DFT results

Within r2SCAN+U, barium monoferrite [No. 44] is found to have a net magnetic moment μ of 0.0 μB/atom.

Rb2LiScF6 [Fm-3m] was studied in r2SCAN0, where its net magnetic moment μ equals 0.0 μB/atom.

Within r2SCAN, cesium hexafluorobismuthate [No. 148] is found to have a shear modulus of 7 GPa and a Young's modulus E of 18 GPa.

Within r2SCAN, HoNiAl2 [No. 63] is found to have a mean atomic volume of 17 Å3/atom.

lutetium hafnate [No. 40] was studied in r2SCAN, where its theoretical E_g^dir equals 4.19 eV.

Within r2SCAN+rVV10, Hg3Te2I2 [No. 51] is found to have a theoretical band gap of 0.0 eV. Experiment gives Hg3Te2I2 (monoclinic, C2/c) a band gap of 2.1 eV.

KBiFe2O5 [No. 123] was studied in r2SCAN, where its magnetic polarization (J = μ_0M) from r2SCAN equals 0.00 T.

Within PBE, Fe6SiAs2 [No. 189] is found to have a mean atomic volume of 12 Å3/atom.

Within HSE06, CuMnF4 [No. 12] is found to have a formation energy of -2.4 eV atom⁻¹.

B33 HfNi [Cmcm] was studied in r2SCAN, where its bulk modulus B equals 162 GPa.

NaSrCu2F7 [No. 15] was studied in r2SCAN, where its D_calc equals 4.24 g/cm^3, its energy relative to competing phases equals 33 meV/atom and its crystal binding energy relative to isolated atoms equals 4.21 eV atom⁻¹.

Within r2SCAN, sodium hexafluorozirconate [No. 162] is found to have a r2SCAN-calculated ε_inf of 2.03.

RbCuF4 [No. 84] was studied in PBE0, where its mean atomic volume equals 28 Å3/atom.

Li3CoNiGa3 [No. 160] (ISPIN = 1) was studied in r2SCAN, where its theoretical band gap equals 0.0 eV.

Within r2SCAN, LiHo(CN2)2 [C2/m] (remark: 4f moments left out) is found to have a net magnetic moment μ of 0.0 μB/atom.

CaPbF6 [Fm-3m] was studied in r2SCAN0, where its formation energy equals -3.0 eV atom⁻¹.